Computed values

Ga2PtMg6 (#157) by r2SCAN -> density of states within about 0.4 eV of the Fermi energy 0.331 states/eV per atom
MgSc6Ir5 (Immm), (001) surface, 20.6 Å film by HSE06 -> density of states within about 0.2 eV of the Fermi energy 0.414 states/eV per atom
BiO2 (C2/c), (001) surface, 6.6 Å film by PBEsol -> electron work function 5.37 eV
Cu2AuPd2 (#12), (0 0 1) facet, d_slab = 8.6 Å by TASK -> computed band gap Eg 0.00 eV
Au2Pd5V (#139), (1 0 0) facet, d_slab = 3.9 Å by r2SCAN -> electron work function 4.94 eV
LiScAuAl (F-43m), (110) surface, 4.5 Å film by LDA (remark: doubtful: it includes the strain energy of another functional's geometry) -> surface energy γ 1.42 J/m²
Mo3CsS3 (#176), Sb(Mo), on 1 of 12 sublattice sites by SOGGA -> computed largest spacing between adjacent energy levels near the Fermi level 0.502 eV, computed HOMO-LUMO energy gap ΔEHL 0.100 eV
Ti2B3 (#15), C(B) (site 3 of 3), on 1 of 30 sublattice sites by r2SCAN -> unit cell dimension a 3.237 Å, b 18.96 Å, c 3.019 Å, mean dopant–neighbour distance over the 2 closest atoms 1.706 Å, ΔV/V (per-atom volumes) -0.619 %